DFT results

Calculations on intermetallic MgCeCu2 (P6_3/mmc) with PBEsol yield a volume of 18.6 Å³/atom.
With PBEsol, we obtain for intermetallic FeGaIn (Pmmm) (spins alternating (001) planes) a lattice constant a of 2.754 Å, a lattice constant b of 4.065 Å, a lattice constant c of 4.525 Å, a density of 7.881 g/cm³ and a mean distance to the nearest neighbour of 2.519 Å.
Calculations on Tl2LiMnH6 (P-3m1) (at 2 GPa) with LDA yield a volume of 10.1 Å³/atom.
With HSEsol, we obtain for C6H12S2 (P-1) a calculated smallest direct gap of 3.387 eV.
With HSE06, we obtain for Bi2YInO6 (bismuth yttrium indium oxide) (Pc) a calculated band gap of 4.18 eV.
With mBEEF, we obtain for PbAg2C2O6 (P-3) (on the lattice of CaAg2C2O6) a calculated smallest direct gap of 3.270 eV.
Calculations on intermetallic Au2SnBi (P3m1) with SevenNet-l3i5 (machine-learned potential) yield a bulk modulus of 71 GPa.
With HSE06, we obtain for intermetallic Pd2AlSn (P2_1/c) a volume of 17.3 Å³/atom.